Calculated properties

HSE predicts that Ge→Te substitution at the NiGe(010)/Ge(001) junction interface (1.55×10¹⁴ cm⁻²) (remark: a lone dopant may differ; an idealized interface; the same calculation in r2SCAN failed its lab check) has a relative energy E_rel on an interior Ge lattice site (main interface site taken as zero) of 1.36 eV, a dopant energy on the Ge lattice site in the third Ge atomic layer from the interface, relative to the primary interface site of 0.48 eV, a ΔE (substituting for Ge in Ge atomic layer 2, relative to the main interface site) of 0.00 eV, an E(Ge site, 1st atomic layer of Ge) − E(main interface site) of 0.06 eV and a site energy when replacing germanium in the interior of NiGe, with the main interface site taken as zero of 0.49 eV.

r2SCAN+rVV10 gives a Ni (111) coating on Sr2TiO4 (001) a film–substrate separation of 2.40 angstrom.